According to HSE06+SOC, monoclinic mercury cadmium telluride (Hg<sub>2</sub>CdTe<sub>3</sub>) in Cc has a undoped Seebeck coefficient (300 K) of -246 μV/K, a undoped Seebeck coefficient (600 K) of -136 μV/K and a undoped Seebeck coefficient (900 K) of -103 μV/K. At the r2SCAN+SOC level, monoclinic cesium copper scandium telluride (CsCu<sub>2</sub>Sc<sub>3</sub>Te<sub>6</sub>) in C2/m (remark: The undoped crystal's own electrons and holes change the coefficient by 10 μV/K or more up to 10¹⁹ per cm³ at 300 K, up to 10¹⁹ at 600 K and up to 10²⁰ at 900 K, and the second set's often at heavier doping and lower temperature too. Those values hang on the gap, and on giving electrons and holes the same relaxation time. r2SCAN usually makes a gap too narrow. HSE06 gives these bands a gap of 0.47 eV) shows a undoped Seebeck coefficient (300 K) of 56 μV/K, a undoped Seebeck coefficient (600 K) of 25 μV/K and a undoped Seebeck coefficient (900 K) of 12 μV/K.